{"formula": "RhTl₂Cl₂Br₄", "sg": "C2/m", "xc": "r2SCAN meta-GGA", "mean Rh-site bond distance (CN = 6) [Å]": 2.424}